First-principles data

With GGA-PBEsol, we obtain for the Ge_Si defect (5-fold site) in SrNiSi3 in I4mm (substitution level 1/27) a DOS within ~0.4 eV of E_F of 0.317 states/eV per atom.